PBEsol predicts that NbTaSc2O8 (space group P2) has an electron effective mass of 1.96 m0.